DFT results

Ta2NiIrPt2Zn2 (C222, no. 21), +1.6% (001) biaxial strain, out-of-plane dimension fixed by r2SCAN -> calculated VBM–CBM gap 0.00 eV